Rh-Cu compound RhCu (P4mm, no. 99); r²SCAN+SOC; formation energy per atom: 0.1 eV atom⁻¹
Sc-Ta-Ga compound ScTaGa (P4/nmm, no. 129); r²SCAN+rVV10 (remark: doubtful: it includes the strain energy of another functional's geometry); formation energy per atom: -0.5 eV atom⁻¹
Ti-Al-Cu compound TiAlCu₂ (P4/nmm, no. 129); DFT-LDA; formation energy per atom: -0.2 eV atom⁻¹
Zr-Cu-Ag compound ZrCuAg₂ (I4̄m2, no. 119); GGA-PBEsol; formation energy per atom: 0.0 eV atom⁻¹
Zr₃S₂Se₂Te₂ (P3m1, no. 156); rVV10; formation energy per atom: -1.3 eV atom⁻¹
magnesium zinc telluride (MgZn₂Te₃) (P31m, no. 157); r²SCAN; formation energy per atom: -0.7 eV atom⁻¹
PbBe₄SSe₄ (I4̄m2, no. 119); DFT-LDA (remark: doubtful: it includes the strain energy of another functional's geometry); formation energy per atom: -0.7 eV atom⁻¹
magnesium cadmium telluride (MgCdTe₂) (Pmn2₁, no. 31); DFT-LDA; formation energy per atom: -0.6 eV atom⁻¹
magnesium zinc oxide (MgZnO₂) (C2/c, no. 15); PBEsol+D3(BJ) (remark: doubtful: it includes the strain energy of another functional's geometry); formation energy per atom: -2.0 eV atom⁻¹
Hf-Rh-Pd compound Hf₄RhPd (P4/mmm, no. 123); DFT-LDA; formation energy per atom: -0.6 eV atom⁻¹
Sc-Al compound ScAl₂ (P6/mmm, no. 191); HSE (remark: doubtful: it includes the strain energy of another functional's geometry); formation energy per atom: -0.5 eV atom⁻¹; vs expt.: ScAl2 (Fd-3m): formation enthalpy = -141.6 kJ/mol (reaction calorimetry)
Mo-Ir-Al compound MoIr₂Al (P4/mmm, no. 123); SCAN+rVV10; formation energy per atom: -0.8 eV atom⁻¹
TaNbAsN (Pmm2); HSE; formation energy per atom: -0.7 eV atom⁻¹
zirconium niobium selenide (ZrNbSe₄) (I4̄m2, no. 119); DFT-LDA; formation energy per atom: -0.9 eV atom⁻¹
chromium tungsten antimonide (CrW₃Sb₈) (P422, no. 89); GGA-PBEsol (remark: not the ground state); formation energy per atom: 0.2 eV atom⁻¹
In₂S₂Te (Cc, no. 9); SCAN+rVV10; formation energy per atom: -0.6 eV atom⁻¹